According to r2SCAN meta-GGA, KCuCoSe3 [P21/m] has a field gradient Vzz (K) of -1.43 ×10²¹ V/m², a field gradient's asymmetry (K) of 0.78, a quadrupole coupling size (K) of 2.09 MHz, a highest NQR line (K) of 1.15 MHz, a field gradient Vzz (Cu) of 3.35 ×10²¹ V/m² and a field gradient's asymmetry (Cu) of 0.81.
At the r2SCAN meta-GGA level, LaPdSn3 [I4mm] shows a mean Bader basin volume (La) of 25.5 Å³, a mean Bader basin volume (Pd) of 23.0 Å³ and a mean Bader basin volume (Sn) of 26.7 Å³.
At the r2SCAN+rVV10 level, Rb2AgBrCl6 [I4/mmm] shows a field gradient Vzz (Rb) of 1.08 ×10²¹ V/m², a field gradient's asymmetry (Rb) of 0.00, a quadrupole coupling size (Rb) of 3.49 MHz, a highest NQR line (Rb) of 1.75 MHz, a field gradient Vzz (Ag) of -10.2 ×10²¹ V/m² and a field gradient's asymmetry (Ag) of 0.00.
According to r2SCAN+rVV10, Y2CClF [P3m1] has an energy of formation of -2.29 eV per atom.